First-principles data

hydroxylated monoclinic HfO2(-111), with 2.3 terminal OH and 2.3 bridging OH per nm², reaction O-[C3H9Si]* + HfCl4 → O-HfCl3* + [C3H9Si]Cl at a full inhibitor layer of (dimethylamino)trimethylsilane (bound by SiMe3(NMe2) + H* → SiC3H9* + C2H7N; 3.1 per nm²), less one molecule per cell,, 1.31 nm² cell, gas at 10 Pa
functional: transition-state theory on rev-vdW-DF2//r²SCAN+rVV10
remark: not checked against measurements; the reference layer relaxed to a lower form; with estimated vibrations
log10[k(250 °C)/s⁻¹] for the adsorbed precursor state reacting: 0.2

bare tungsten(110), tetraisopropoxohafnium adsorbed on a full inhibitor layer of aniline (bound by aniline → C6H6N* + ½ H2; 2.7 per nm²), less one molecule per cell,, 1.48 nm² of surface per supercell
functional: r²SCAN+rVV10
nearest-neighbor distance from the molecule's Hf to surface W: 3.02 Å
nearest-neighbor distance from the molecule's O to surface W: 2.11 Å
height of the precursor's Hf relative to the undisturbed layer's topmost non-H atom: 0.6 Å
total Bader charge of the adsorbed molecule: -0.30 e

TiN(100) (clean surface), reaction C4H3S* + H2 → thiophene + H* at a full inhibitor layer of thiophene (bound by thiophene → C4H3S* + ½ H2; 3.9 per nm²), 1.78 nm² supercell, gas pressure 10 Pa
functional: transition-state theory on rev-vdW-DF2//r²SCAN+rVV10
remark: r2SCAN+rVV10 missed its lab check on layers' densities and losses; other bonds change too
Arrhenius activation energy for product desorption into the gas phase at 250 °C: 0.75 eV
log10 of the desorption rate constant of the gaseous product in s⁻¹ at 250 °C: 9.7

amorphous SiO2 with 4.1 OH per 100 Å² of surface, reaction O-[C3H9Si]* + AlHMe2 → O-AlHMe* + [C3H9Si]Me (AlHMe2 = hydridodimethylaluminium) at a full inhibitor layer of (dimethylamino)trimethylsilane (bound by SiMe3(NMe2) + H* → SiC3H9* + C2H7N; 2.8 per nm²), less one molecule per cell,, 1.45 nm² of surface per supercell
functional: rev-vdW-DF2//r²SCAN+rVV10
remark: not checked against measurements; one patch of a glass that a learned potential made; the slab has a lower form
ETS − E(separated reactants): 0.82 eV
ΔE‡ (from the adsorbed state): 1.65 eV
ΔE_rxn (separated reactants → adsorbed products): -0.30 eV
ΔE_rxn (separated reactants → separated products): -0.52 eV

bare copper(111), reaction [C4H9S]* + Ru(EtCp)(NC4H4) → EtCp* + [C4H9S]Ru(NC4H4) (Ru(EtCp)(NC4H4) = (ethylcyclopentadienyl)(pyrrolyl)ruthenium) at a full inhibitor layer of butanethiol (bound by BuSH → C4H9S* + ½ H2; 6.1 per nm²), 1.48 nm² supercell, gas pressure 10 Pa
functional: transition-state theory on r²SCAN+rVV10
remark: not checked against measurements; a structure isn't fully relaxed; a surface atom is drawn up, over an unknown barrier; an inhibitor lifts off the surface, over an unknown barrier; from a constrained structure, not a true saddle; the final products' energy is unknown; with estimated vibrations
log10 of the net rate per site in s⁻¹ at 150 °C, ignoring competing reactions: -57.1
log10 of the net rate per site in s⁻¹ at 250 °C, ignoring competing reactions: -46.3
log10 of the net rate per site in s⁻¹ at 350 °C, ignoring competing reactions: -38.9

bare Ru(0001), reaction [C4H11O3Si]H* + Hf(NMe2)4 → [C4H11O3Si]Hf(NMe2)3* + HNMe2 (Hf(NMe2)4 = tetrakis(dimethylamido)hafnium) at a full inhibitor layer of butyltrihydroxysilane (bound by Si(nBu)(OH)3 → SiC4H11O3* + ½ H2; 5.1 per nm²), 1.57 nm² cell, gas at 10 Pa
functional: transition-state theory on optB88-vdW//r²SCAN+rVV10
remark: not checked against measurements; an unconfirmed saddle; with estimated vibrations
Arrhenius activation energy for reaction from the adsorbed state (250 °C): 1.45 eV
log10[k(250 °C)/s⁻¹] for the adsorbed precursor state reacting: -5.4
log10 of the reactive uptake coefficient at 250 °C: -17.2